With HSE06@PBE, we obtain for a (110) slab of tetragonal ordered Cd₀.₅Zn₀.₅Te (space group I4̄2d) (6.7 Å film) an ionization potential of 5.68 eV.

With GGA-PBEsol, we obtain for a (001) slab of cubic C (space group Ia3̄) (6.7 Å film, hydrogen-capped) an ionization potential of 3.57 eV.